Task: estimate the DFT (r2SCAN) result for an O atom (bonded to 1 In and 3 Ga; to 1 In and 2 Ga without the defect; 2.75 Å from the defect) at an O vacancy holding two H (charge 0; as two H on metals; the missing O was bonded to 2 In, 1 Ga and 1 Zn; nearest metals Zn at 2.0 Å, Ga at 2.4 Å, In at 2.5 Å, In at 2.5 Å and Ga at 3.3 Å) in a-InGaZnO4 at a low density of 4.75 g/cm³ (remark: such values missed their lab check; a learned potential made the glass).
Answer: oxygen-17 quadrupolar coupling C_Q 3.03 MHz and electric field gradient asymmetry parameter 0.21